CsNaMgPb in Ama2 (-0.75% [001] uniaxial strain) was studied in r2SCAN+rVV10 (remark: doubtful: the average over energy may be far from the value at the Fermi level itself, and can even change the other way), where its DOS within ~0.2 eV of EF equals 0.298 states/eV per atom.
Within DFT-LDA, Zr4FeNiBi2 in Pm is found to have a DOS within ~0.2 eV of EF of 0.821 states/eV per atom.
In7AlSb8 in Amm2 was studied in r2SCAN meta-GGA, where its cell volume per atom equals 34 Å³ per atom.
V2Rh3Pt in Cmmm was studied in MACE-MPA-0 (machine-learned potential), where its enthalpy of formation equals -0.4 eV atom⁻¹.
Within LDA (VWN), W4Mo3 in I4/mmm (+2% [110] uniaxial strain) (remark: doubtful) is found to have a DOS within ~0.2 eV of EF of 0.515 states/eV per atom.
Within r2SCAN meta-GGA, ScSn2TaO6 in P4/mmm (in the ScPb2TaO6 lattice) is found to have a mean nearest-neighbour distance of 2.143 Å and an average distance from the Sn site to its 12 nearest neighbors of 2.891 Å.
Ga4PAsSb2 in Cm was studied in PET-OMat-S (machine-learned potential), where its lowest ω_opt(Γ) (< 0 if imaginary) equals 39.38 cm^-1.
Co3Ag4Cu in P2/m was studied in PET-OMat-S (machine-learned potential), where its enthalpy of formation equals 0.4 eV atom⁻¹.
Within DFT (PBEsol), MgZn4Se2Te3 in R3m (+1% [11-20] uniaxial strain) is found to have an average electron effective mass of 0.10 m_0.
Within HSE06 hybrid DFT, Pd2TeSe6 in P-31m (remark: doubtful) is found to have a DOS within ~0.2 eV of EF of 0.329 states/eV per atom.
Within r2SCAN meta-GGA, CoPd3GeSi3 in Pm is found to have a mass per unit volume of 7.788 g/cm3, a mean nearest-neighbour distance of 2.374 Å, a lattice parameter a of 5.509 Å, a unit-cell edge length b of 3.390 Å, a unit-cell parameter c of 6.110 Å and a conventional unit-cell parameter β of 90.13 degrees.
In7AlP8 in Amm2 was studied in r2SCAN meta-GGA, where its mass per unit volume equals 4.473 g/cm3, its mean nearest-neighbour distance equals 2.495 Å, its lattice parameter a equals 8.278 Å, its unit-cell edge length b equals 8.277 Å, its unit-cell parameter c equals 11.69 Å and its average distance from the P site to its 4 nearest neighbors equals 2.534 Å.
Within BLYP, BaMo2O4 in I41/amd (remark: doubtful: it includes the strain energy of another functional's geometry) is found to have an enthalpy of formation of -2.0 eV atom⁻¹.
Within MACE-MPA-0 (machine-learned potential), La2FeAlSe6 in Fm-3m is found to have a cell volume per atom of 23 Å³ per atom.
Within r2SCAN meta-GGA, Mo3Al4 in I4/mmm (in the Cr3Al4 lattice) is found to have a theoretical electronic band gap of 0.0 eV.
Within r2SCAN meta-GGA, Mg3P2O8 in Cmce is found to have a mass per unit volume of 3.439 g/cm3, a mean nearest-neighbour distance of 1.650 Å, a lattice parameter a of 5.884 Å, a unit-cell edge length b of 10.90 Å, a unit-cell parameter c of 7.913 Å and an average distance from the P site to its 4 nearest neighbors of 1.549 Å. In experiments on Mg3P2O8 (farringtonite, P21/c), the density is 2.76 g/cm³ (calculated from X-ray cell).
Mn2Fe3Sn3 in Pmmm was studied in r2SCAN meta-GGA, where its DOS within ~0.2 eV of EF equals 0.525 states/eV per atom, its spin polarization near the Fermi level equals -27.87 % and its largest on-site spin moment equals 3.647 Bohr magnetons.
Within r2SCAN meta-GGA, CaAgBi in P63/mmc is found to have a cell volume per atom of 27 Å³ per atom.
Within BLYP, triclinic copper(II) tungstate (remark: doubtful: the run may have ended in a false, metastable or unconverged electronic or spin state) is found to have a net magnetization of 0.0 μB/atom.
Within DFT (PBEsol), BeMg3SeTe3 in Amm2 is found to have a bulk modulus K of 44 GPa.
Within DFT (PBEsol), Y5Ge2O12 in C2/m is found to have an enthalpy of formation of -3.0 eV atom⁻¹.
Within MACE-MPA-0+D3(BJ) (machine-learned potential), C18H8N4O2 in C2/m (at 4 GPa) is found to have a lowest ω_opt(Γ) (< 0 if imaginary) of 81.98 cm^-1.
Pd5Ag4 in I4/mmm was studied in EAM (force field) (remark: without LO-TO splitting), where its ω_max(Γ) equals 175 cm^-1.
Hg2Cd3Se4Te in Imm2 ((100) biaxial strain, ε∥ = +2%, ε⊥ = 0) was studied in Stillinger-Weber (force field), where its energy relative to the unstrained structure equals 8.154 meV/atom and its ⟨σ∥⟩ (tension positive) equals 2.183 GPa.
Ac2HfN2S2 in I4/mmm was studied in MN15-L, where its average electron effective mass equals 0.40 m_0.
CuWS4 in P2/c was studied in r2SCAN meta-GGA, where its cell volume per atom equals 18 Å³ per atom.
Within DFT-LDA, SiCP2 in Pmn21 is found to have a DOS within ~0.2 eV of EF of 0.090 states/eV per atom.
Ag5Al2 in C2/c was studied in PET-OMAD-S (machine-learned potential), where its cell volume per atom equals 16 Å³ per atom.
MnAgGa2Te4 in I-42m was studied in DFT (PBEsol), where its enthalpy of formation equals -0.1 eV atom⁻¹.
Ga2TeS in R3m (-3% [1-100] uniaxial strain) was studied in r2SCAN+D3(BJ) (remark: doubtful), where its average electron effective mass equals 0.19 m_0.
Within r2SCAN meta-GGA, MgCu2ZnO4 in C2 is found to have a cell volume per atom of 11 Å³ per atom.
CoCu4Al2 in I4mm was studied in EAM (force field), where its bulk modulus K equals 92 GPa.